Simulation summary

TPSS gives tetragonal Cr2B an average DOS within approximately ±0.4 eV of the Fermi level of 0.818 states/eV per atom. N12-SX gives an arsenic-for-silicon substitution (site 5 of 10) in SnSi5 (P3m1, no. 156) (1-in-30 replacement) an average DOS within approximately ±0.4 eV of the Fermi level of 0.103 states/eV per atom. HSE12s predicts that Fe2CoPt3 (P4/mmm) has an average DOS within approximately ±0.4 eV of the Fermi level of 0.343 states/eV per atom, a spin polarization ratio near the Fermi energy of -36.95 % and a maximum local spin moment of 3.542 μ_B. HSEsol gives a tantalum-for-scandium substitution in Ni4ScLa (F-43m, no. 216) (1-in-4 replacement) an average DOS within approximately ±0.4 eV of the Fermi level of 0.527 states/eV per atom. DFT-r2SCAN predicts that InBa3Sb2O9 (P-3m1, no. 164) has an average DOS within approximately ±0.4 eV of the Fermi level of 0.054 states/eV per atom. DFT-PBEsol predicts that a cobalt-for-platinum substitution (site 1 of 4) in In2ZnPt9 (P4/mmm, no. 123) (1-in-18 replacement) has an average DOS within approximately ±0.4 eV of the Fermi level of 0.776 states/eV per atom, a spin polarization ratio near the Fermi energy of -12.02 %, a net spin magnetisation per cell of 2.498 μ_B and a maximum local spin moment of 1.847 μ_B. DFT-r2SCAN predicts that a copper-for-iridium substitution (site 2 of 2) in Ir6MoV (P-6m2, no. 187) (Cu doping level: 16.7%) has an average DOS within approximately ±0.4 eV of the Fermi level of 0.658 states/eV per atom. OFR2 gives a neutral vacancy on the phosphorus sublattice (site 1 of 2) in Y4P3Se (I4/mmm, no. 139) (simulation box of 32 atoms) an average DOS within approximately ±0.4 eV of the Fermi level of 0.265 states/eV per atom. DFT-HSE06 gives a neutral vacancy on the titanium sublattice (site 2 of 5) in Mo3Ti5N4 (Pmm2, no. 25) (simulation box of 24 atoms) an average DOS within approximately ±0.4 eV of the Fermi level of 0.407 states/eV per atom. DFT-HSE06 gives A15 GaNb3 an average DOS within approximately ±0.4 eV of the Fermi level of 0.930 states/eV per atom. DFT-HSE06 gives a neutral silver-on-bismuth antisite in BiZnAg (C2/m, no. 12) (simulation box of 24 atoms) an average DOS within approximately ±0.4 eV of the Fermi level of 0.263 states/eV per atom. DFT-r2SCAN gives a neutral Au vacancy (site 2 of 6) in Au12AgIn3 (Amm2) (32-atom cell) an average DOS within approximately ±0.4 eV of the Fermi level of 0.297 states/eV per atom. rVV10 predicts that NbW3S6Se2 (P-6m2) has an average DOS within approximately ±0.4 eV of the Fermi level of 0.237 states/eV per atom. HISS gives a cobalt-for-germanium substitution in A15 Nb3Ge (1-in-8 replacement) an average DOS within approximately ±0.4 eV of the Fermi level of 0.744 states/eV per atom. DFT-PBEsol predicts that Pd8CoFeMn (Cm, no. 8) (remark: doubtful) has an average DOS within approximately ±0.4 eV of the Fermi level of 0.957 states/eV per atom, a spin polarization ratio near the Fermi energy of -22.97 %, a maximum local spin moment of 3.724 μ_B and a mixing enthalpy with respect to C2/m Fe2CoPd8 and C2/m Mn2CoPd8 of -0.178 meV atom⁻¹. LDA+U gives AmRbCO5 (P6_3/mmc, no. 194) (remark: doubtful) an average DOS within approximately ±0.4 eV of the Fermi level of 0.043 states/eV per atom and a spin polarization ratio near the Fermi energy of 100 %. DFT-r2SCAN gives a silver-for-platinum substitution (next to 12 Pt) in Pt3Ru2 (R-3m, no. 166) (1-in-21 replacement) an average DOS within approximately ±0.4 eV of the Fermi level of 0.990 states/eV per atom. DFT-HSE06 gives a neutral vacancy on the vanadium sublattice in Au2Pd5V (I4/mmm, no. 139) (simulation box of 32 atoms) (remark: doubtful: a missing or small moment may come from starting with too little spin, or none) an average DOS within approximately ±0.4 eV of the Fermi level of 0.472 states/eV per atom. DFT-PBEsol predicts that Hg substituting for Au in Mg5AuZn2 (I4/mcm) (25% Hg) has an average DOS within approximately ±0.4 eV of the Fermi level of 0.327 states/eV per atom. DFT-r2SCAN gives Co substituting for Ir in IrRhIn2 (Fm-3m) (1 in 8) an average DOS within approximately ±0.4 eV of the Fermi level of 0.433 states/eV per atom, a spin polarization ratio near the Fermi energy of 7.16 % and a maximum local spin moment of 1.550 μ_B. OFR2 gives a neutral vacancy on the zirconium sublattice in ZrHfSe3Te (P-3m1, no. 164) (simulation box of 36 atoms) an average DOS within approximately ±0.4 eV of the Fermi level of 0.149 states/eV per atom. rev-vdW-DF2 predicts that a magnesium-for-tin substitution (next to 4 Au and 2 Sb) in Sn3AuSb2 (I4/mmm, no. 139) (1-in-15 replacement) has an average DOS within approximately ±0.4 eV of the Fermi level of 0.462 states/eV per atom. DFT-PBEsol predicts that a silver-for-vanadium substitution in CV2 (P-3m1, no. 164) (1-in-18 replacement) has an average DOS within approximately ±0.4 eV of the Fermi level of 0.601 states/eV per atom. optB88-vdW predicts that a zinc-for-gallium substitution (site 1 of 3) in Al5Ga3N7As (Cm, no. 8) (1-in-6 replacement) has an average DOS within approximately ±0.4 eV of the Fermi level of 0.026 states/eV per atom.